When an H atom (of a hydroxyl; nearest O at 0.998 and 1.61 Å; its O has Zn at 1.94 Å (which has 4 O), Zn at 1.98 Å (4 O), Zn at 2.16 Å (4 O)) at interstitial H (charge +1; as a hydroxyl; nearest metals Zn at 2.2 Å, Zn at 2.4 Å, Ga at 2.4 Å, Zn at 2.5 Å and Zn at 2.5 Å) in a-In–Ga–Zn–O with cation ratio In:Ga:Zn = 1:3:2 is calculated with LAK on r2SCAN geometries (remark: such values missed their lab check, which had only other elements; a learned potential made the glass), the ²H quadrupole coupling C_Q (eQV_zz/h) is 0.191 MHz and the electric-field-gradient (EFG) asymmetry η is 0.03. We ran r2SCAN+rVV10 on a shorted capacitor of polar (Pca21) Hf0.5Zr0.5O2 (111) between Ru(0001) electrodes (6 cation planes thick, ordered alloy, hcp Ru strained to fit the film, abrupt single-domain model, polarization counted from cubic fluorite, with 1 O added for each outermost cation at its top interface, polarized toward the top interface, at the interface that the polarization points toward) (remark: not checked against measurements) and found that its density of atomic contacts across the interface between film-side Hf and electrode-side Ru is 8.8 per nm², its minimum distance between Hf in the film and Ru in the electrode is 3.70 angstrom and its mean interfacial bond length between film Hf and electrode Ru is 3.74 angstrom. We ran r2SCAN+rVV10 on the reaction Si-O + H2O → Si-OH + H-O of one molecule with one Si-O bond in densified amorphous SiO2 (at one 1.62 Å bond picked as typical, with the attacked Si bonded to 4 O, and the leaving O to 2 Si at an angle of 137° to the bond) (remark: not checked against measurements; the glass is a bond-switching model; other bonds change too) and found that its relative energy ΔE of the reactant complex (free gas + empty glass = 0) is -0.46 eV. When gaseous [ZnMe(NEtMe)]2 is calculated with PBE0-D3(BJ), the dipole moment is 0.06 D, the highest occupied molecular orbital (HOMO) energy is -6.04 eV, the computed H-L gap is 5.71 eV, the E_ZPE is 765.3 kJ mol⁻¹, the standard molar entropy at 298 K is 612 J/(mol K) and the harmonic vibrational frequency of the most intense IR band is 2975 cm-1. When an O atom (neighbours In at 2.04 Å (which has 4 O), In at 2.06 Å (5 O), In at 2.24 Å (6 O); 3.23 Å from the defect) at an O vacancy (charge +1; the missing O was bonded to 3 In and 1 Zn; nearest metals Zn at 1.8 Å, In at 2.0 Å, In at 2.3 Å, In at 2.5 Å and Ga at 3.6 Å) in amorphous InGaZnO₄ (a-InGaZnO₄) is calculated with DFT-r2SCAN (remark: a learned potential made the glass; this form is never the stable one in HSE06), the s-orbital spin population in the atom's PAW sphere is 0.004 electrons and the α minus β p-electron population in the atom's PAW sphere is 0.060 electrons. When the second transition state for B–O bond breaking in B₂O₃ etching by liquid water (cluster model B(OH)₂-OB(OH)₂) (3 further explicit waters, in pure water, associative path; at this point: H transfer) is calculated with B3LYP-D4/C-PCM, the B–O distance to the leaving group is 1.479 angstrom and the imaginary-mode frequency νi (magnitude) is 577 cm-1. When an O atom (bonded to 1 H at 1.00 Å and 2 Si at 1.74 Å; bonded to the added H; 2.6 Å into the amorphous SiO2 from the interface) at interstitial H (charge +1; 3.0 Å into the amorphous SiO2 from the interface) in a stack of (110)Si/SiO₂ structure is calculated with r2SCAN ΔSCF on HSE06 geometries (remark: atoms' shifts narrowly missed their lab check; one small model of the interface), the O 1s binding energy shift relative to the average inside the defect-free amorphous SiO₂ is 3.15 eV. When the reaction of HF with the tin silicate model compound Sn(OH)₃-OSi(OH)₃ to break the Sn–O bond under aqueous conditions (microsolvated by 3 extra waters, 1 mol/L etchant, metal binds the entering ligand first) is calculated with PBE0-D3(BJ)/SMD//B3LYP-D4 (remark: this method missed its lab check; the metal has fewer neighbors than in many solids, so may react far more easily than its film; the metal may hold too few waters; ωB97M-V's barriers on metals are below measured ones; forms with a further bridge, which can be much lower, were left out), the ΔG‡(25 °C, largest rise from reactants or any earlier minimum, incl. off-path) is 43.6 kJ mol⁻¹ and the lg(k/s⁻¹) per bond from Eyring theory at 25 °C and c(etchant) = 1 mol/L is 5.2. When an O atom (in CO; bonded to C) of the adsorbed product of the step CoCp(CO)2 → Co(C5H5)(CO)* + CO* on adsorbate-free Ir(111) (coverage 0.98 × 10¹⁴ cm⁻²) is calculated with r2SCAN on r2SCAN+rVV10 geometries (remark: the product may have lower forms), the Q_Bader of O (ground state) is -1.11 e, the O Bader charge (core-hole state, incl. hole charge) is -0.73 e and the adsorbate's uptake of Bader electrons in response to core ionisation (overstates the charge transfer) is 0.92. We ran DFT-r2SCAN on an O atom (bonded to 2 In, 1 Ga and 1 Zn; 3.01 Å from the defect) at interstitial H (charge -1; as a hydroxyl; nearest metals In at 2.6 Å, In at 2.7 Å, In at 2.7 Å, Zn at 2.8 Å and Ga at 2.9 Å) in a-In–Ga–Zn–O with cation ratio In:Ga:Zn = 5:1:6 (remark: such values missed their lab check; a learned potential made the glass; metals trap two of the electrons, and in HSE06 such forms are almost never as stable as charge +1; includes a lasting rearrangement of the glass) and found that its oxygen-17 quadrupolar coupling C_Q is 3.04 MHz and its electric-field-gradient (EFG) asymmetry η is 0.59. We ran a collision-limit estimate on ωB97M-V//PBE0-D3(BJ) with Lindemann falloff on the gas-phase reaction Ni(Me-amd)2 → Ni(Me-amd) + Me-amd (Me-amd: N,N'-dimethylacetamidinate) (remark: not checked against measurements; unsure, as CCSD(T) disagrees) and found that its lg(k_upper / s⁻¹) at 300 °C, 100 Pa of N₂ is -10.5. We ran DFT-r2SCAN on an O atom (bonded to 3 In; 3.17 Å from the defect) at an O vacancy (charge 0; the missing O was bonded to 3 In; nearest metals In at 1.5 Å, In at 2.1 Å, In at 2.5 Å, Zn at 2.8 Å and Zn at 3.3 Å) in a-In–Ga–Zn–O with cation ratio In:Ga:Zn = 4:2:3 (remark: not checked against measurements; a learned potential made the glass; with the core hole its sign may differ) and found that its initial-state O 1s core-level shift (CLS) from the mean O binding energy in the defect-free film is -0.48 eV and its initial-state contribution to the O 1s binding energy shift, referenced to the same atom with no defect present is 0.00 eV. When a C atom (bonded to 3 H and N; one of 2 alike) of intact adsorbed SiMe3(NMe2) on (2×2)-O_hcp/Ru(0001) at θ_O = 0.25 (coverage 0.99 × 10¹⁴ cm⁻²) is calculated with PBEsol ΔSCF on r2SCAN+rVV10 geometries (remark: its lab check passed, but had no case like this), the C 1s binding energy (referenced to the Fermi level, calibrated to one measured line) is 285.13 eV. We ran r2SCAN ΔSCF on an In atom (neighbours O at 2.10, 2.13, 2.18, 2.34 and 2.46 Å; H at 1.92 Å; nearest metal In at 3.07 Å; 1.92 Å from the defect) at an O vacancy holding two H (charge +2; as one H on metal and a hydroxyl; the missing O was bonded to 2 In and 2 Zn; nearest metals In at 2.2 Å, In at 2.6 Å, Zn at 2.7 Å, Zn at 3.0 Å and In at 3.8 Å) in a-In–Ga–Zn–O with cation ratio In:Ga:Zn = 2:1:2 (remark: not checked against measurements; a learned potential made the glass; the structure isn't a minimum in HSE06; without the cell's charged background, about 0.2 eV higher per unit of positive charge) and found that its ΔBE(In 3d) relative to the In mean in the defect-free film is 0.21 eV. We ran transition-state theory on optB88-vdW//r2SCAN+rVV10 on the reaction MoCp2H2 → MoH(C5H5)2* + H* (MoCp2H2 = bis(cyclopentadienyl)dihydridomolybdenum) at a full inhibitor layer of butanethiol (bound by BuSH → C4H9* + S* + ½ H2; 2.7 per nm²) on bare W(110) (1.48 nm² cell, gas at 10 Pa) (remark: not checked against measurements; a spectator ligand has slipped on or left its metal; an unconfirmed saddle; the inhibitors move aside, over an unknown barrier; the top may be a constrained point on the way into the layer; with estimated vibrations) and found that its Arrhenius activation energy of the reaction from the adsorbed state at 250 °C is 0.47 eV, its log10 k_fwd (k_fwd in s⁻¹, adsorbed reactant) at 250 °C is 7.7, its log10(k_−1/s⁻¹) for the reverse step at 250 °C is 7.3 and its log10 of the reactive uptake coefficient at 250 °C is -2.4. We ran PBEsol on HSE06 geometries on the F–vacancy complex (F_O–V_Ga) in beta-gallium(III) oxide (charge +1, spin 3/2, on the Ga site with 4 O at a mean 1.84 Å and the O site with 3 Ga at a mean 1.91 Å, about Cs symmetry, nucleus: Ga with 6 O at 1.93 to 2.07 Å, 1.99 Å from the atom with the most spin, mean of 2 alike) (remark: the ground state is unsure; the isotropic part lacks core polarization) and found that its gallium-69 contact hyperfine constant is -26.2 MHz and its axial hyperfine coupling constant b of ⁶⁹Ga (with A∥ = a + 2b) is -0.21 MHz. When the band of the bend of SiH bonded to two Cl and Si (the lower in wavenumber of 2 such; one mode per cell) at the reacting site after the step SiH2Cl2(g) → SiHCl2* + H* (at the two atoms of one dimer (bare Si and bare Si)) on clean Si0.5Ge0.5(001)-2×1 (in-plane cell area of 2.5 nm²) is calculated with DFT-PBEsol (remark: the product may have lower forms), the harm. freq. is 705 cm-1. We ran PBE0-D3(BJ)//ωB97X-D3(BJ) on gaseous ZnFCl (name: chlorofluorozinc) (remark: not checked against measurements) and found that its adiabatic IP is 11.94 eV, its EA_v is 0.36 eV, its EA_adiab is 1.05 eV and its anion VDE is 2.30 eV. We ran a collision-limit estimate on PBE0-D3(BJ) on the gas-phase reaction Te(OtBu)2 → Te(OtBu) + OtBu (remark: not checked against measurements) and found that its log10 k∞ (s⁻¹), upper bound, 200 °C is -5.1, its log10 k∞ (s⁻¹), upper bound, 300 °C is -0.7 and its log10 k∞ (s⁻¹), upper bound, 400 °C is 2.5. When Bi_Si at the (111) extrinsic stacking fault in silicon in #227 (q = 0, with its own carrier (heavy-doping limit), referenced to the same site in the bulk) is calculated with PBEsol on rescaled r2SCAN geometries (VASP) (remark: not checked against measurements), the site energy at 1.2 Å from the fault center (cubic stacking) is -0.004 eV, the site energy at 2.0 Å from the fault center (hexagonal stacking) is -0.035 eV and the site energy at 4.3 Å from the fault center (hexagonal stacking) is -0.040 eV. We ran PBEsol on r2SCAN geometries on C_N at the (111) CTB in boron nitride in #216 (rotational twin, charge state -1) (remark: not checked against measurements) and found that its dopant segregation energy at the site closest to the fault plane, taken from the side of the polar fault with the lower dopant energy, negative values meaning segregation is favored is 0.042 eV and its minimum segregation energy over sites near the planar fault, for the side of the polar fault on which the defect has the lower energy, negative if bound to the fault is -0.023 eV. When a short-circuited capacitor of tetragonal P4mm KNbO₃(001) with Ir-terminated IrAl(001) electrodes (thickness 17 cation planes, terminated by KO, IrAl in the CsCl structure strained to match the ferroelectric, abrupt junctions, single-domain state) is calculated with HSE06 band edges on the r2SCAN+rVV10 line-up (remark: this method missed its lab check; the electrode is strained by up to 6.1%; sensitive to the k-mesh; carriers spilled into the film in r2SCAN+rVV10, so barriers and fields reflect a pinned band edge, not the interface), the EC − EF at the interface that the polarisation points away from is 0.73 eV, the Schottky barrier for electrons ΦBn (P toward the contact) is -0.07 eV, the hole barrier height for polarization directed away from the interface is 2.18 eV and the depth of the valence-band maximum below the electrode Fermi level (P toward the interface) is 2.98 eV. We ran DFT-r2SCAN on antisite Al on the Ti sublattice (Al_Ti) in intermetallic Al₂Ti in #65 (a < b setting) and found that its ΔV_rel, 216-site supercell is 0.8 Å3, its nearest defect atom–Al distance is 2.76 angstrom, its Al defect-atom offset from the site center, Δr is 0.23 angstrom and its QTAIM charge of the Al defect atom is 0.03 e. When the reaction MoCl(CO)(g) + e⁻ → MoCl⁻(g) + CO(g) is calculated with CCSD(T)//ωB97X-D3(BJ) (remark: not checked against measurements; a ground state's spin is unsure), the thermodynamic energy threshold E_thr at 0 K is 0.18 eV.